First-principles data

Formula & Space group & Functional & Onset of direct absorption at 1 per μm [eV] & Computed onset above band gap [eV] & Onset of direct absorption at 10 per μm [eV] & Direct absorption at 589 nm [per μm] & Efficiency of an ideal solar cell 0.5 μm thick by direct absorption [%] \\
\hline
monoclinic Na$_{6}$Sn$_{2}$S$_{7}$ & C2/c & r²SCAN shifted to the HSE06 gap & 3.30 & 0.09 & 3.82 & 0.00 & 2.3 \\
tetragonal GaAsO$_{4}$ & I-4 & r²SCAN shifted to the HSE06 gap & 6.10 & 0.40 & 6.45 & 0.00 & 0.0 \\
gibbsite Al(OH)3 & P21/c & r²SCAN+rVV10 shifted to the HSE06 gap & 7.37 & 0.05 & 8.09 & 0.00 & 0.0 \\
monoclinic C$_{8}$H$_{4}$N$_{16}$O$_{2}$ & P2$_{1}$/c & r²SCAN+rVV10 shifted to the HSE06 gap & 2.84 & 0.04 & 3.26 & 0.00 & 6.3 \\
Fe2(SeO3)3 & P63/m & r²SCAN+U shifted to the HSE06 gap & 3.71 & 0.05 & 3.83 & 0.00 & 0.5 \\
Na4BaSi2Se6 & C2 & r²SCAN+rVV10 shifted to the HSE06 gap & 3.88 & 0.33 & 4.09 & 0.00 & 0.3 \\
YAcO2Se & P4mm & r²SCAN shifted to the HSE06 gap & 4.19 & 0.16 & 4.68 & 0.00 & 0.0 \\
monoclinic K$_{6}$U$_{5}$V$_{2}$O$_{23}$ & P2$_{1}$/c & r²SCAN shifted to the HSE06 gap+SOC & 3.52 & 0.10 & 4.19 & 0.00 & 1.2 \\
monoclinic (VO)$_{2}$F$_{4}$·3H$_{2}$O & C2/c & r²SCAN+U+rVV10 shifted to the HSE06 gap & 4.56 & 0.01 & 6.77 & 0.00 & 0.0 \\
C2H3N3S & P21/c & r²SCAN+rVV10 shifted to the HSE06 gap & 4.55 & 0.02 & 4.61 & 0.00 & 0.0 \\
Cs2GeS4 & C2/m & r²SCAN+rVV10 shifted to the HSE06 gap & 3.82 & 0.40 & 4.12 & 0.00 & 0.5 \\
C17H12Cl2N2O2Pb & P-1 & r²SCAN+rVV10 shifted to the HSE06 gap & 3.96 & 0.43 & 4.18 & 0.00 & 0.4 \\
P3N3Cl3F3 & Cmc21 & r²SCAN+rVV10 shifted to the HSE06 gap & 7.25 & 0.31 & 7.77 & 0.00 & 0.0 \\
AgAlI4 & I-4 & r²SCAN+rVV10 shifted to the HSE06 gap & 4.14 & 0.03 & 4.61 & 0.00 & 0.0 \\
triclinic C$_{7}$H$_{7}$BrN$_{2}$O & P-1 & r²SCAN+rVV10 shifted to the HSE06 gap & 3.60 & 0.12 & 3.93 & 0.00 & 1.0 \\
monoclinic Rb$_{3}$Sr$_{2}$BiO$_{6}$ & C2/m & r²SCAN shifted to the HSE06 gap & 3.27 & 0.26 & 3.67 & 0.00 & 2.3 \\